Computed values

HISS + one-dimensional multiphonon theory with HSE06 coupling predicts that Au replacing Ge (Au(Ge)) in rutile germania (M_tot = 0 μ_B at q = +1, M_tot = 1 μ_B at q = 0, metastable state at q = 0) (remark: the carrier changes its orbital on the way; from an extrapolated curve; other routes probably dominate; such values missed their lab check badly, and real capture can be far faster) has an electron capture cross section by direct multiphonon emission at room temperature for the defect in charge state +1 of 1.1e-17 cm².